First-principles data

We ran a search for surface states (r2SCAN) on SnZnCu₂SeS₃ (#1) (remark: may differ on a face or cut of like energy; a learned potential puts a cut that couldn't be used 0.07 J/m² lower) and found that its calculated energy range of the band gap covered by surface states is 0.45 eV.

When GaCd₂CuTe₄ (#82) is calculated with a search for surface states (r2SCAN), the calculated energy range of the band gap covered by surface states is 0.00 eV, the calculated extension of filled surface states into the gap from the valence band edge is 0.00 eV and the calculated extent of unoccupied surface states into the band gap is 0.00 eV.

We ran a search for surface states (r2SCAN) on YLaTe₃ (#62) (remark: may differ on a face or cut of like energy; a narrow gap among heavy atoms, without spin-orbit coupling) and found that its calculated energy range of the band gap covered by surface states is 0.00 eV, its calculated extension of filled surface states into the gap from the valence band edge is 0.00 eV and its calculated extent of unoccupied surface states into the band gap is 0.00 eV.

When ordered Mg₀.₅Zn₀.₅O (#33) (face: (1 0 0), atoms: as cut) is calculated with a search for surface states (r2SCAN), the calculated energy range of the band gap covered by surface states is 0.84 eV, the calculated extension of filled surface states into the gap from the valence band edge is 0.50 eV and the calculated extent of unoccupied surface states into the band gap is 0.34 eV.

When ZnAg₂GeTeS₃ (#8) (face: (2 0 -1)) is calculated with a search for surface states (r2SCAN+rVV10) (remark: may differ on a face or cut of like energy; a narrow gap among heavy atoms, without spin-orbit coupling), the calculated energy range of the band gap covered by surface states is 0.47 eV.

When InP₃O₉ (indium metaphosphate) (#2) (face: (1 0 0)) is calculated with a search for surface states (r2SCAN), the calculated energy range of the band gap covered by surface states is 2.72 eV, the calculated extension of filled surface states into the gap from the valence band edge is 2.47 eV and the calculated extent of unoccupied surface states into the band gap is 0.25 eV.

When ilmenite magnesium metastannate (face: (0 0 1), atoms: as cut) is calculated with a search for surface states (r2SCAN), the calculated energy range of the band gap covered by surface states is 1.38 eV, the calculated extension of filled surface states into the gap from the valence band edge is 0.13 eV and the calculated extent of unoccupied surface states into the band gap is 1.25 eV.

We ran a search for surface states (r2SCAN) on ordered In₀.₂₅Ga₀.₇₅N (#8) (face: (0 1 0)) and found that its calculated energy range of the band gap covered by surface states is 0.04 eV, its calculated extension of filled surface states into the gap from the valence band edge is 0.00 eV and its calculated extent of unoccupied surface states into the band gap is 0.04 eV.

We ran a search for surface states (r2SCAN) on CaB₂C₆ (#42) (remark: may differ on a face or cut of like energy) and found that its calculated energy range of the band gap covered by surface states is 0.74 eV.

We ran a search for surface states (r2SCAN+rVV10) on InCdSbTe (#31) (remark: a narrow gap among heavy atoms, without spin-orbit coupling) and found that its calculated energy range of the band gap covered by surface states is 0.01 eV, its calculated extension of filled surface states into the gap from the valence band edge is 0.01 eV and its calculated extent of unoccupied surface states into the band gap is 0.00 eV.

We ran a search for surface states (r2SCAN+rVV10) on CuAu-I Ga₀.₅Al₀.₅As (face: (1 1 2)) and found that its calculated energy range of the band gap covered by surface states is 0.23 eV, its calculated extension of filled surface states into the gap from the valence band edge is 0.00 eV and its calculated extent of unoccupied surface states into the band gap is 0.23 eV.

We ran a search for surface states (r2SCAN) on pyrochlore Pt₂Nd₂O₇ (face: (2 1 1)) (remark: may differ on a face or cut of like energy; 4f levels left out) and found that its calculated energy range of the band gap covered by surface states is 1.41 eV.

We ran a search for surface states (r2SCAN) on La2GaN3 (C2/c) (face: (1 0 -1), atoms: as cut) and found that its calculated energy range of the band gap covered by surface states is 0.96 eV, its calculated extension of filled surface states into the gap from the valence band edge is 0.29 eV and its calculated extent of unoccupied surface states into the band gap is 0.67 eV.

We ran a search for surface states (r2SCAN+rVV10) on AgCuCdSiTe4 (I-4) (face: (0 0 1)) and found that its calculated energy range of the band gap covered by surface states is 0.00 eV, its calculated extension of filled surface states into the gap from the valence band edge is 0.00 eV and its calculated extent of unoccupied surface states into the band gap is 0.00 eV.

When Zr₄Bi₂O₁₁ (#15) (face: (0 0 1)) is calculated with a search for surface states (r2SCAN), the calculated energy range of the band gap covered by surface states is 0.04 eV, the calculated extension of filled surface states into the gap from the valence band edge is 0.00 eV and the calculated extent of unoccupied surface states into the band gap is 0.04 eV.

We ran a search for surface states (r2SCAN) on FeSi-type ruthenium monosilicide (#198) (remark: may differ on a face or cut of like energy) and found that its calculated energy range of the band gap covered by surface states is 0.29 eV.

We ran a search for surface states (r2SCAN) on Cu2ZnSiTe2S2 (C2) (remark: a learned potential puts a cut that couldn't be used 0.09 J/m² lower) and found that its calculated energy range of the band gap covered by surface states is 0.62 eV, its calculated extension of filled surface states into the gap from the valence band edge is 0.00 eV and its calculated extent of unoccupied surface states into the band gap is 0.62 eV.

When CuLaSrSe₃ (#62) (face: (1 0 1)) is calculated with a search for surface states (r2SCAN), the calculated energy range of the band gap covered by surface states is 0.85 eV, the calculated extension of filled surface states into the gap from the valence band edge is 0.85 eV and the calculated extent of unoccupied surface states into the band gap is 0.00 eV.

When thortveitite-type Sc2Ge2O7 (C2/m) is calculated with a search for surface states (r2SCAN), the calculated energy range of the band gap covered by surface states is 0.40 eV, the calculated extension of filled surface states into the gap from the valence band edge is 0.40 eV and the calculated extent of unoccupied surface states into the band gap is 0.00 eV.